{"compound": "trigonal RbCrSe₂O₈", "space_group": "P3̄", "system": "spins parallel", "method": "GGA-PBEsol", "largest spin moment on one atom [μB]": 2.709}
{"compound": "tetragonal CaTiO₃", "system": "+0.75% uniaxial strain along [110]", "method": "MACE-MPA-0 (machine-learned potential)", "lowest optical phonon at the zone centre (negative if imaginary) [cm⁻¹]": -126.7}